| Crystal | System | Functional | Remark | Segregation energy from a substitutional site in bulk Cu (negative if bound) [eV] |
|---|---|---|---|---|
| Co at the Σ17 (410)[001] symmetric tilt grain boundary in fcc Cu | substituting on the most open Cu site, one solute atom per 0.79 nm² | r2SCAN | this method missed its lab check | -0.12 |
| Co at the coincidence interface of Cu(111) with N-terminated TiN(111) | substituting for Cu 0.8 Å from the interface plane, one solute atom per 0.66 nm², matched at 4:3 surface cells, rotated by 30°, TiN strained by -2.4% and -2.4% | r2SCAN | not checked against measurements; an idealized interface, with no sites tried inside the TiN | -0.29 |